First-principles data

Formula  Case  Functional  Remark  O-N bond length [Å]  Highest harmonic wavenumber of the defect's atoms, with the host held [cm-1]  Bader charge of that O [e]  Bader charge of that N [e]
N_O defect in a-Ga-Zn-O (Ga/Zn = 2/1)  charge +1, as N bonded to an O, with O bonded to Ga at 1.92 Å, Ga at 2.01 Å, and N bonded to Ga at 1.91 Å, Ga at 1.92 Å  DFT (r2SCAN)  a learned potential made the glass  1.517  798  -0.93  -0.86